DFT results

Compound, Space group, Method, Intensity reflection coefficient at 450 nm [%], Intensity reflection coefficient at 550 nm [%], Intensity reflection coefficient at 633 nm [%], Intensity reflection coefficient at 650 nm [%]
YFe6Si6, #191, r2SCAN, 45, 50, 49, 49
Na4MgIn3, P-4m2, r2SCAN, 69, 66, 69, 69
Fe5As, Cmmm, r2SCAN, 50, 54, 59, 59
PtBi2Se, #166, r²SCAN+rVV10, 67, 74, 69, 68
Mg2Ni3Ge, P63/mmc, r2SCAN, 48, 53, 61, 62
Ca3N, P63/mcm, r²SCAN+rVV10, 16, 20, 65, 65
Mg4Cu2In3, C2/m, r2SCAN, 76, 73, 71, 71
La6Sn2CO, Fm-3m, r2SCAN, 46, 46, 43, 42
Pd8SnAs2, C2/m, r2SCAN, 50, 55, 60, 60
Sc4IrGa12, #229, r2SCAN, 51, 56, 58, 59
ZrPd6Sn, #123, r2SCAN, 63, 62, 57, 58
Y5AsTe5, #12, r²SCAN+rVV10, 31, 24, 21, 21